{"compound": "Hf5N4", "space_group": "R-3m", "system": "dilute Cu solute", "method": "r2SCAN meta-GGA", "Cu solution enthalpy [eV]": 1.65, "dissolution energy of copper at saturation [eV]": 1.86, "ΔV per Cu atom [Å³]": -1.5, "heat of solution at saturation minus that from the element [eV]": 0.21}
{"compound": "V2MgO5", "space_group": "No. 59", "method": "r2SCAN+U", "largest site-resolved magnetic moment [μ_B]": 0.72, "magnetization [T]": 0.00, "E(lowest non-FM order) − E(FM) [meV per magnetic atom]": -7}
{"compound": "alacranite (As8S9)", "space_group": "No. 13", "system": "(111) face", "method": "r2SCAN+rVV10", "surface energy σ [J/m^2]": 0.17}
{"compound": "NaSi2N3", "space_group": "Cmc21", "method": "r2SCAN meta-GGA", "weighted surface energy γ̄ (Wulff shape) [J/m^2]": 1.83}
{"compound": "La11ScIn8Ga12O48", "space_group": "C2", "method": "r2SCANh", "atomic volume [Å3/atom]": 13.4}
{"compound": "Zn4TeSe3", "space_group": "No. 121", "method": "r2SCAN+rVV10", "volumetric mass density [g/cm3]": 5.47, "energy relative to competing phases [meV atom⁻¹]": 14, "cohesive energy Ec [eV/atom]": 2.91}
{"compound": "AlSiTe", "space_group": "No. 166", "method": "HSE06+D3", "enthalpy of formation [eV/atom]": -0.26}
{"compound": "silver aluminum ditelluride", "space_group": "No. 122", "method": "a search for surface states (r2SCAN+rVV10)", "remark": "may differ on a face or cut of like energy", "computed band gap narrowing due to unoccupied surface states [eV]": 0.03, "computed extension of filled surface states into the gap from the valence band edge [eV]": 0.00, "computed total extent of surface states into the band gap [eV]": 0.03}
{"compound": "Sn2AgSe3", "space_group": "No. 71", "method": "r2SCAN+rVV10", "total magnetic moment per atom [μ_B/atom]": 0.00}
{"compound": "Sb4SeS2", "space_group": "No. 166", "system": "(0001) face", "method": "r2SCAN+D4", "surface energy σ [J/m^2]": 0.16}
{"compound": "OsInBa2O6", "space_group": "No. 225", "method": "r2SCAN meta-GGA", "magnetization [T]": 0.00, "E(lowest non-FM order) − E(FM) [meV per magnetic atom]": -33}
{"compound": "Ca2AgSbO6", "space_group": "P21/m", "method": "r2SCAN+rVV10", "computed energy band gap [eV]": 0.90}
{"compound": "beta-calcium pentafluoroaluminate", "method": "r2SCAN+U ΔSCF, scaled to measurement", "estimated E_abs (Ce³⁺, lowest 4f→5d) [eV]": 4.43}
{"compound": "Ga2ZnGeN4", "space_group": "No. 31", "system": "carriers: holes", "method": "HSE06 with spin-orbit coupling where it matters, averaged at 300 K, over all directions", "HSE06 mean hole effective mass mh* [m₀]": 1.40}
{"compound": "AlCdSbTe", "space_group": "No. 160", "method": "r2SCAN+rVV10", "volumetric mass density [g/cm3]": 5.11, "energy relative to competing phases [meV atom⁻¹]": 15, "cohesive energy Ec [eV/atom]": 2.96}
{"compound": "TaW7Se16", "space_group": "P-6m2", "system": "(0001) surface", "method": "r2SCAN+rVV10", "surface energy σ [J/m^2]": 0.20}
{"compound": "Sn16In31MoS16", "space_group": "No. 3", "method": "r2SCAN+rVV10", "volumetric mass density [g/cm3]": 5.22, "energy relative to competing phases [meV atom⁻¹]": 116, "cohesive energy Ec [eV/atom]": 3.26, "D(EF) [per eV per atom]": 0.00}
{"compound": "PdMg", "space_group": "No. 123", "method": "revTPSS", "enthalpy of formation [eV/atom]": -0.66}
{"compound": "C14 Laves phase Tc2Zr", "method": "DFT (PBEsol)", "bulk modulus B0 [GPa]": 234}
{"compound": "Cd2Sr6O", "space_group": "No. 14", "method": "r2SCAN+rVV10", "remark": "the magnetic order is undecided", "total magnetic moment per atom [μ_B/atom]": 0.01}
{"compound": "LaKSiSe4", "space_group": "No. 4", "method": "r2SCAN+rVV10", "computed energy band gap [eV]": 2.54}
{"compound": "PdRb6Si2", "space_group": "No. 166", "system": "(0001) face", "method": "r2SCAN meta-GGA", "surface energy σ [J/m^2]": 0.14}
{"compound": "Mo3WSb4O4F36", "space_group": "No. 1", "method": "HSE06 hybrid DFT", "computed minimum vertical gap between the valence and conduction bands [eV]": 5.47}
{"compound": "AlZnAg2", "space_group": "No. 25", "system": "(100) face", "method": "r2SCAN meta-GGA", "surface energy σ [J/m^2]": 0.92}
{"compound": "RuTh3Te2", "space_group": "No. 12", "method": "r2SCAN+rVV10", "minimum swap energy ΔE_swap over pairs of unlike atoms [eV]": 0.87}
{"compound": "Tl3PdSr2", "space_group": "No. 8", "method": "r2SCAN meta-GGA", "computed energy band gap [eV]": 0.00}
{"compound": "Zr8BN7", "space_group": "Fm-3m", "method": "r2SCAN meta-GGA", "computed energy band gap [eV]": 0.00}
{"compound": "La11LuGa20O48", "space_group": "F222", "system": "(110) surface", "method": "r2SCAN meta-GGA", "remark": "perhaps lowered by a distortion", "surface energy σ [J/m^2]": 1.57}
{"compound": "GaZnAgTe3", "space_group": "No. 8", "method": "r2SCAN+rVV10", "minimum swap energy ΔE_swap over pairs of unlike atoms [eV]": 0.17}
{"compound": "ZrSb", "space_group": "Cmcm", "method": "r2SCAN meta-GGA", "volumetric mass density [g/cm3]": 7.43, "energy relative to competing phases [meV atom⁻¹]": -47, "cohesive energy Ec [eV/atom]": 4.92, "D(EF) [per eV per atom]": 0.62}
{"compound": "Ta32MgSr7O88", "space_group": "No. 149", "method": "HSE06 hybrid DFT", "computed energy band gap [eV]": 5.05}
{"compound": "Cu2LaSi2", "space_group": "No. 139", "method": "r2SCAN meta-GGA", "total magnetic moment per atom [μ_B/atom]": 0.00}